According to LDA, MgSnN2 (P3m1) has an E_form of -0.5 eV per atom.
At the MACE-MPA-0 (machine-learned potential) level, SrNbO2S (P4/mmm, tetragonal) shows an E_form of -2.3 eV per atom.
At the revTPSS level, SbFeO3 (R3m, rhombohedral) shows an E_form of -1.3 eV per atom.
At the r²SCAN level, Hf3SiO8 (Cmmm, orthorhombic) (remark: doubtful: it includes the strain energy of another functional's geometry) shows an E_form of -3.5 eV per atom.
At the PBE+U level, Gd2Cu2Ga (Cmce, orthorhombic) shows an E_form of -0.3 eV per atom.
According to PBE, BaCuCoAs2 (F222, orthorhombic) has an E_form of -0.5 eV per atom.
According to PBEsol, BaSnGe2O7 (Imma) has an E_form of -1.8 eV per atom.
According to LDA, ordered In0.75Ga0.25Sb (Cm, monoclinic) (remark: doubtful: it includes the strain energy of another functional's geometry) has an E_form of -0.1 eV per atom.